crystal & space group & case & method & net spin on all the C atoms [electrons] & net spin on all the N atoms [electrons] & net spin on all the Si atoms [electrons] \\
\hline
4H-CSi & No. 186 & complex of nitrogen incorporated on the carbon sublattice and a carbon-site vacancy, 4H polytype, charge 0, spin 1/2, on the hexagonal site of C and the quasi-cubic site of C, about Cs symmetry & DD-PBE0 on HSE06 geometries & 0.36 & 0.00 & 0.65 \\